DFT results

r2SCAN ΔSCF on r2SCAN+rVV10 geometries gives a Sn atom (in a molecule with no bond to the surface; bonded to 4 N) of intact adsorbed Sn(NMe2)4 on β-Si$_3$N$_4$ (0001) facet functionalized with NH$_2$ at 6.0/nm² and NH at 6.0/nm² (θ = 0.67 nm⁻²) (remark: not checked against measurements) a Sn 3d5/2 XPS shift relative to Sn bonded to 4 N in tetrakis(dimethylamido)tin vapor of -0.39 eV, an initial-state part of the Sn 3d5/2 shift (relative to Sn bonded to 4 N in gaseous Sn(NMe2)4) of 0.35 eV and a final-state (screening) part of the Sn 3d5/2 shift (relative to Sn bonded to 4 N in gaseous Sn(NMe2)4) of -0.74 eV.